Al4B4As5PSb2 in P1 / DFT-PBEsol / ⟨dNN⟩ for P: 2.044 Å